Simulation summary

Ba2PbSnO6 (P4/mmm), -1% biaxial strain in the (001) plane by PBE (remark: doubtful) => density of states within about 0.2 eV of the Fermi level 0.044 states/eV per atom
hafnium zirconium oxide HfZr$_{3}$O$_{8}$ (Pmm2, No. 25), -1.6% biaxial strain in the (100) plane by PET-MAD-S 1.6+D3(BJ) (machine-learned potential) (remark: without LO-TO splitting) => highest zone-center phonon frequency 711 cm-1